Calculated properties

Q: What does LDA give for hcp cadmium in P6_3/mmc, hexagonal?
A: The density of states within about 0.4 eV of the Fermi energy is 0.276 states/eV per atom.